DFT results

Formula; Symmetry; Method; Elastic Debye temperature θ_D [K]
AuSiP2; P-4m2; PBEsol; 300.0